First-principles data

trigonal Zr<sub>2</sub>N<sub>2</sub>S (P-3m1); r2SCAN; conduction-band density of states effective mass: 0.74 mₑ; minimum directional electron effective mass: 0.35 mₑ; electron effective mass in the heaviest direction: 0.84 mₑ; energy separation to the next conduction band at the CBM: 1.94 eV; m*<sub>DOS</sub>,h: 0.48 mₑ; minimum eigenvalue of the hole effective-mass tensor: 0.41 mₑ
Y3ScS2Cl4 (P3m1); r²SCAN+rVV10, from the optical spectrum; Drude plasma frequency: 3.12 eV
cubic CuSeS (P2<sub>1</sub>3); r²SCAN, for the best-conducting or the mean polarisation; lowest plasmon energy ħω_p (highest-conductivity or averaged polarization): 1.72 eV
CsCl-type thorium monotelluride; PBEsol; line resistivity at 8 nm linewidth and 300 K (square cross-section, spin-orbit effects included): 18.3 μΩ·cm